First-principles data

EAM (force field) gives Zr5CuPb3 (No. 193) (remark: doubtful: it relaxed to a cell whose proportions differ from the given one's by over 8%) a lowest optical phonon at the zone centre (negative if imaginary) of -52.16 cm⁻¹.
Measurements on unstrained BP (zinc-blende, F-43m) find an electronic permittivity of 8.2. GGA-PBE gives wurtzite BP (P63mc) (-1% biaxial strain in the (0001) plane) a lowest optical phonon at the zone centre (negative if imaginary) of 216.6 cm⁻¹ and a mean electronic relative permittivity of 9.116.
GGA-PBEsol predicts that WCu (P4/mmm) (-3% biaxial strain in the (001) plane, other dimensions held) has a lowest optical phonon at the zone centre (negative if imaginary) of 169.3 cm⁻¹.
SevenNet-l3i5 (machine-learned potential) gives GeZrO4 (P-4m2) a lowest optical phonon at the zone centre (negative if imaginary) of -86.57 cm⁻¹.